SrMgC2O6 (No. 148) / DFT (PBEsol) (remark: doubtful) / hole effective mass (harmonic mean over directions): 3.615 mₑ
In2AlGaSe4 (P1), -0.8% biaxial strain in the (001) plane / r2SCAN meta-GGA / mean high-frequency relative permittivity: 8.618 / zero-frequency electronic refractive index (directional average): 2.936
Co2Ir (No. 187) / DFT-LDA (remark: not the ground state) / total magnetic moment per atom: 0.95 μB per atom
MgGa2GeN4 (No. 121) / PET-MAD-S 1.6 (machine-learned potential) / shear modulus (VRH average): 102.3 GPa / Young's modulus (Voigt–Reuss–Hill average): 256.8 GPa / c11: 259.2 GPa / c12: 127.2 GPa / c13: 139.5 GPa / c33: 240.4 GPa
Ga2AlB2N5 (Cm) / DFT-LDA / formation energy per atom: -1.07 eV per atom
Sn5S2SeTe2 (C2/m) / DFT (PBEsol) / V/N: 27.0 A^3/atom
ordered Sn0.5Si0.5O2 (No. 65), at 5 GPa / HSE06 hybrid DFT / calculated bandgap energy: 4.48 eV
ordered Hf2.5Ti0.5Sn (No. 139) / HSE06 hybrid DFT / electronic DOS in a window of about ±0.4 eV centered on the Fermi energy: 0.741 states/eV per atom / highest Gamma-point phonon wavenumber of the calculated cell: 178.1 1/cm